DFT results

When an isolated pair of neutral As and Mo atoms (lowest electronic state found, spin-unrestricted) is calculated with scalar-relativistic r2SCAN, the ⟨S²⟩ at 0.7 Å is 0.75, the ⟨S²⟩ at 0.8 Å is 0.75, the ⟨S²⟩ at 0.9 Å is 0.75, the ⟨S²⟩ at 1 Å is 0.75, the ⟨S²⟩ at 1.1 Å is 0.75 and the ⟨S²⟩ at 1.2 Å is 0.75. We ran HISS + one-dimensional multiphonon theory with HSE06 coupling on a Nb–vacancy defect pair (Nb_Hf–V_O) in monoclinic HfO2 (on the O site with 4 Hf neighbours at a mean 2.20 Å, net spin 0 μB at charge +1 and 1 μB at charge 0) (remark: other routes probably dominate; such values missed their lab check badly, and real capture can be far faster) and found that its σn(T = 300 K) for direct multiphonon capture of an electron at a defect of charge +1 is 3.5e-18 cm². We ran r2SCAN+rVV10 on a ferroelectric Pca2_1 Hf0.5Zr0.5O2(001) film sandwiched between W-terminated WN(0001) electrodes under short-circuit conditions (8 cation planes thick, ordered alloy, NiAs-type WN strained to fit the film, abrupt single-domain model, polarization counted from cubic fluorite) (remark: not checked against measurements) and found that its bulk ⟨Δz⟩ (mean out-of-plane polar cation–anion offset) is 0.29 Å. We ran r2SCAN+rVV10 on a 4-atom Cu cluster on bare θ-TaN(0001), ending in Ta (unreacted with the surface) (remark: this method missed its lab check; the slab's magnetism may be an artefact) and found that its energy of the heaped or upright form less the flat-lying form is 1.45 eV. When Pca21-phase ZrO2 doped with 6.25% La and 3.12% Ge (cation-site basis) and containing 1.56% compensating O vacancies (O-site basis) (stress-free, one quasi-random Zr29La2GeO63 cell, lowest unconstrained path found for polarization reversal in 32 formula units) is calculated with r2SCAN+rVV10, the transition-state volume per cation is 34.59 Å³ and the computed bandgap (at the transition state) is 4.17 eV. When O solute atom at the Σ3 (112) symmetric tilt grain boundary about [1-10] in fcc Al (one solute atom per 0.78 nm²) is calculated with r²SCAN (remark: only its sign was checked against measurements), the Rice-Wang ΔW_sep per solute, most favorable free-surface site on either side of the fracture (< 0 embrittling) is -0.60 eV and the change in work of separation per unit area (solute at its most stable site on either fracture surface) is -0.12 J m⁻². When the reaction Mo((CH3)3CN)2(N(CH3)2)2* → Mo((CH3)3CN)(N(CH3)2)2* + (CH3)3CN* on Si-terminated Mo3Si(110) is calculated with harmonic transition-state theory on r2SCAN+rVV10//rev-vdW-DF2 (remark: the same calculation in rev-vdW-DF2 missed its lab check on barriers; the barrier may be far too high, as the path may not begin at the reactant's lowest pose), the decadic logarithm of the forward rate coefficient in s⁻¹ at 200 °C is -1.8, the decadic logarithm of the forward rate coefficient in s⁻¹ at 300 °C is 0.7, the decadic logarithm of the forward rate coefficient in s⁻¹ at 400 °C is 2.4, the log10 of the reverse rate coefficient in s⁻¹ per surface site at 300 °C, for unit coverages of the reacting species is -7.2 and the log10 of the reactive sticking probability at 300 °C is 0.0. We ran PBE0-D3(BJ)//ωB97X-D3(BJ) on the protonolysis reaction TaF5 + CH3CH(CH3)OH → Ta(CH3CH(CH3)O)F4 + HF in the gas phase (remark: the same calculation in ωB97M-V missed its lab check on transition metals' reaction enthalpies) and found that its enthalpy change from reactants to products at 298 K is -1.1 kJ/mol. We ran r²SCAN on an In atom (neighbours O at 2.16, 2.20, 2.21, 2.28 and 2.47 Å; H at 1.73 Å; nearest metal Zn at 2.81 Å; 1.73 Å from the defect) at an O vacancy holding two H (charge 0; as two H on metals; the missing O was bonded to 1 In, 1 Ga and 2 Zn; nearest metals Ga at 1.9 Å, Zn at 2.1 Å, Zn at 3.1 Å, In at 3.3 Å and In at 3.4 Å) in amorphous InGaZnO4 (cooled at 270 K/ps) (remark: such values missed their lab check, which had only other elements; a learned potential made the glass; includes a lasting rearrangement of the glass) and found that its ¹¹⁵In nuclear quadrupole coupling constant (C_Q) is -394 MHz and its EFG asymmetry parameter η is 0.76. When the reaction OH(surface) + HF(g) → F(surface) + H2O(g) on α-quartz SiO2(0001) with 9.7 geminal silanols per nm², after replacing 3.5 OH per nm² by F (1.44 nm² cell) is calculated with RPBE//r2SCAN+rVV10 (remark: not checked against measurements), the avg. reaction energy, zero to current coverage is -0.28 eV and the interval-averaged reaction energy (coverage from 0.7/nm² to the current coverage) is -0.30 eV. When gaseous AsI (name: arsenic monoiodide) is calculated with binary-encounter-Bethe (BEB) theory on Hartree-Fock orbitals with an ωB97M-V threshold (remark: not checked against measurements), the total electron-impact ionization cross section Q_ion(70 eV) is 9.38 Å², the total electron-impact ionization cross section Q_ion(100 eV) is 8.46 Å², the total electron-impact ionization cross section Q_ion(200 eV) is 6.03 Å², the total electron-impact ionization cross section Q_ion(500 eV) is 3.26 Å² and the total electron-impact ionization cross section Q_ion(1000 eV) is 1.91 Å². When Si(OEt)4 adsorbed on amorphous Si3N4 with 4.3 NH2 and 4.3 NH per nm² (coverage 0.86 per nm², intact) is calculated with r2SCAN+rVV10 (remark: not checked against measurements; one small patch, and a learned potential made the glass; the surface is metastable, as it has a lower form), the adsorbate binding energy Eb (more negative = stronger binding) is -0.96 eV. We ran HSE06-D3(BJ)//r2SCAN+rVV10 on the reaction O-H* + Sn(iPr)(NMe2)3 → O-Sn(iPr)(NMe2)2* + HNMe2 (first ligand exchange) on OH-covered wurtzite ZnO(0001) with 5.6 bridging OH groups per nm² (1.08 nm² cell) (remark: r2SCAN+rVV10 missed its lab check on barriers; the polar slab has an unscreened field) and found that its Ea from the adsorbed state is 0.18 eV, its relative energy of the transition state (zero = separated reactants) is -1.95 eV, its reverse barrier from the adsorbed products is 0.41 eV and its overall activation energy, largest rise from any state to a later one, with desorption included is 0.60 eV. When an m-ZrO2 (010) slab in vacuum (P21/c, 6 cation layers) (at -3% biaxial strain, bare) is calculated with r2SCAN on r2SCAN+rVV10 geometries (remark: not checked against measurements), the surface energy σ (mean of both faces, relative to the equally strained crystal) is 1.41 J m⁻², the energy above the unstrained bulk P21/c phase is 432.3 meV per cation, the energy of the equally strained parent crystal relative to the unstrained bulk monoclinic (P21/c) phase is 63.2 meV per cation and the vacuum-level difference ΔE_vac between the two sides (absolute value) is 0.00 eV. When N2 on Co/Si-terminated CoSi(100) with 9.4 preadsorbed SiCl per nm² (1.17 nm² cell) is calculated with optB88-vdW//rev-vdW-DF2 (remark: the same calculation in rev-vdW-DF2 missed its lab check on clean surfaces; it binds differently on the clean surface), the coverage-induced change in adsorption energy from the clean surface (positive if weaker) is 0.84 eV. We ran transition-state theory on optB88-vdW//r2SCAN+rVV10 on tricarbonyl(trimethylenemethane)ruthenium adsorbed on a full inhibitor layer of 3-hexyne (bound by hexyne → C6H9* + ½ H2; 3.4 per nm²), less one molecule per cell, on bare Co(0001) (1.47 nm² cell) (remark: not checked against measurements; the reference layer relaxed to a lower form; with estimated vibrations) and found that its Arrhenius E_des for intact molecular desorption at 250 °C is 0.87 eV, its log10 k_des (k_des in s⁻¹) for desorption of the intact molecule at 150 °C is 8.1, its log10 k_des (k_des in s⁻¹) for desorption of the intact molecule at 250 °C is 10.1 and its log10 k_des (k_des in s⁻¹) for desorption of the intact molecule at 350 °C is 11.4. When the first transition state in the aqueous cleavage of the Ga-P bond of GaCl2(H2O)-PH2 (a cluster model of GaP) by HF (3 further explicit waters, etchant at 1 mol/L, a path on which the metal first binds the new group; at this point: Ga-F forms and H transfer) is calculated with ωB97M-V/SMD//B3LYP-D4, the WBI(Ga–P_leaving) is 0.94, the q_IAO(central Ga) is 0.77 e, the net atomic charge of the leaving P from IAO population analysis is -0.20 e and the Wiberg index for the partially formed Ga-F bond is 0.23. We ran rev-vdW-DF2 on dissociation of adsorbed C2H6 into C2H5* and H* on Si-terminated NbSi2(10-12) and found that its TS C···H distance (bond cleavage) is 1.70 Å, its absolute value of the transition-state imaginary frequency, frozen slab is 616 cm⁻¹, its net Bader charge of the adsorbate at the transition state is -0.58 e and its zero-point vibrational energy correction to the forward reaction barrier is -0.15 eV. When the surface reaction SiH3F_ads → SiH3_ads + F_ads on single-crystal Mo(110) is calculated with rev-vdW-DF2 (remark: not checked against measurements), the ΔE of reaction with adsorbates at infinite separation is 0.19 eV. When Sr3Li2 [#136] (r2SCAN structure) is calculated with r²SCAN (remark: the structure isn't fully relaxed), the ballistic conductance per unit area across the (001) plane is 0.225 ×10¹⁵ S/m², the ballistic conductance per unit area across the (100) plane is 0.226 ×10¹⁵ S/m², the ballistic conductance per unit area across the (110) plane is 0.210 ×10¹⁵ S/m², the ballistic conductance per unit area across the (101) plane is 0.237 ×10¹⁵ S/m² and the ballistic conductance per unit area across the (111) plane is 0.230 ×10¹⁵ S/m². When the initial uptake of HfCl4 after the inhibitor (dimethylamino)trimethylsilane (100 Pa; a full layer wherever it stays) on clean (0001) surface of cobalt in comparison with amorphous SiO2 bearing 4.1 OH per square nanometer (precursor at 10 Pa) is calculated with transition-state theory on rev-vdW-DF2//r2SCAN+rVV10 (no better than guessing on published processes) (remark: this method missed its lab check on sticking probabilities; first steps on ideal surfaces, not a film's selectivity; one patch of a glass that a learned potential made; the slab has a lower form; this approach missed its lab check on selectivity; uptake on Co(0001) is rough; uptake on SiO2 may be too high), the log10 of the relative uptake rate on Co(0001) versus SiO2 at 150 °C is 15.8 and the log10 of the relative uptake rate on Co(0001) versus SiO2 at 250 °C is 14.3. When the SiH2I2* → SiH2I* + I* step on the Si-terminated PtSi(011) slab (axes b < a < c) is calculated with rev-vdW-DF2 (remark: not checked against measurements), the ΔE of reaction with adsorbates at infinite separation is -1.48 eV. When B on Si's site next to a vacancy of O in Si2N2O [Cmc21] (charge 0, spin 1/2, about C1 symmetry, nucleus: Si with 3 N at 1.73 to 1.74 Å, with the most spin) is calculated with HSE (remark: the isotropic part lacks core polarization), the ²⁹Si principal hyperfine coupling constant (smallest in magnitude) is -809 MHz, the median-magnitude eigenvalue of A(²⁹Si) is -810 MHz and the ²⁹Si HF tensor principal value Aii (largest in magnitude) is -984 MHz. When the surface reaction CH3N(C)CH2* + O* ⟶ CH3N(C)CH* + OH* on the W(110) slab is calculated with harmonic transition-state theory on r2SCAN+rVV10//rev-vdW-DF2 (remark: the same calculation in rev-vdW-DF2 missed its lab check on barriers), the log₁₀(k1/s⁻¹), forward step, per site with θ = 1 for each adsorbed reactant, T = 200 °C is -1.9, the log₁₀(k1/s⁻¹), forward step, per site with θ = 1 for each adsorbed reactant, T = 300 °C is 0.8, the log₁₀(k1/s⁻¹), forward step, per site with θ = 1 for each adsorbed reactant, T = 400 °C is 2.6 and the log10 of the reverse rate coefficient in s⁻¹ per surface site at 300 °C, for unit coverages of the reacting species is 7.1. We ran r2SCAN ΔSCF on an In atom (neighbours O at 2.14, 2.20, 2.21, 2.33, 2.41 and 2.48 Å; H at 1.84 Å; nearest metal In at 3.33 Å; 1.84 Å from the defect) at interstitial H (charge -1; as H on metal; nearest metals In at 1.8 Å, In at 2.0 Å, Ga at 2.8 Å, In at 3.0 Å and Ga at 3.7 Å) in In-Ga-O in the amorphous phase (In:Ga at. ratio 3:1) (remark: not checked against measurements; a learned potential made the glass; usually not the lowest form at this charge; without the cell's charged background, about 0.2 eV higher per unit of positive charge) and found that its core-electron binding energy shift ΔCEBE of In 3d from the In mean in the defect-free film is -0.26 eV. When the gas-phase dissociative ionization e⁻ + C2HF5 → CF3 + CHF2⁺ + 2 e⁻ (parent molecule: pentafluoroethane) is calculated with CCSD(T)//ωB97X-D3(BJ), the thermodynamic threshold (T = 0 K) is 12.79 eV. When Be-Ti co-doped wurtzite GaN with 8.33% Be and 8.33% Ti on the cation sites (stress-free, one quasi-random Ga40Be4Ti4N48 cell) is calculated with r2SCAN+rVV10 (remark: the same calculation in HSE06 missed its lab check), the computed bandgap (counting any defect levels) is 2.07 eV. We ran r2SCAN+rVV10//rev-vdW-DF2 on scission of CHNH* into HCN* and H* on γ-TiAl(110) terminated by Al (remark: the same calculation in rev-vdW-DF2 missed its lab check; the slab's lower magnetic state isn't used) and found that its reaction barrier measured from the adsorbed reactant is 0.53 eV. We ran LAK on r2SCAN geometries on an In atom (neighbours O at 2.10, 2.12, 2.18, 2.20, 2.26 and 2.38 Å; nearest metal Ga at 2.95 Å; 4.54 Å from the defect) at an O vacancy holding one H (charge 0; as H on metal; the missing O was bonded to 3 Ga; nearest metals Ga at 1.7 Å, Ga at 1.8 Å, Ga at 2.2 Å, Ga at 3.4 Å and Ga at 3.5 Å) in In-Ga-O in the amorphous phase (In:Ga at. ratio 1:5) (remark: a learned potential made the glass; it may ionize in a larger cell; this form is never the stable one in HSE06) and found that its spin-up minus spin-down s-electron count in the atomic PAW sphere is 0.003 electrons, its on-site p spin magnetisation within the PAW radius is 0.000 electrons and its d contribution to the atomic spin moment inside the PAW sphere is 0.000 electrons. When an O atom (bonded to 2 In and 1 Ga; 2.86 Å from the defect) at interstitial H (charge +1; as a hydroxyl; nearest metals Zn at 2.4 Å, In at 2.6 Å, Ga at 2.6 Å, In at 2.8 Å and In at 3.1 Å) in amorphous In-Ga-Zn oxide (In:Ga:Zn = 5:1:3) is calculated with r²SCAN (remark: not checked against measurements; a learned potential made the glass; without the cell's charged background, about 0.2 eV higher per unit of positive charge; with the core hole its sign may differ), the O 1s binding energy shift in the initial-state approximation, relative to the O mean in the pristine film is 0.02 eV and the initial-state O 1s core-level binding energy shift relative to the same atom in the defect-free structure is 0.15 eV. When the surface reaction CH2OH_ads → CHOH_ads + H_ads on single-crystal Rh(111) is calculated with harmonic transition-state theory on r2SCAN+rVV10//rev-vdW-DF2 (remark: the same calculation in rev-vdW-DF2 missed its lab check on barriers; the slab's lower magnetic state isn't used), the decadic logarithm of the forward rate coefficient in s⁻¹ at 200 °C is 10.7, the decadic logarithm of the forward rate coefficient in s⁻¹ at 300 °C is 11.1, the decadic logarithm of the forward rate coefficient in s⁻¹ at 400 °C is 11.4 and the log10 of the reverse rate coefficient in s⁻¹ per surface site at 300 °C, for unit coverages of the reacting species is 7.5. When formation of cyclo[CCCH2CH2CHCHCH2CH2]* and H* from cyclo[CCH2CH2CHCHCH2CH2CH]* on the Ru(0001) facet is calculated with harmonic transition-state theory on RPBE//rev-vdW-DF2, the decadic logarithm of the forward rate coefficient in s⁻¹ at 200 °C is 13.0, the decadic logarithm of the forward rate coefficient in s⁻¹ at 300 °C is 13.1, the decadic logarithm of the forward rate coefficient in s⁻¹ at 400 °C is 13.1 and the log10 of the reverse rate coefficient in s⁻¹ per surface site at 300 °C, for unit coverages of the reacting species is 7.4.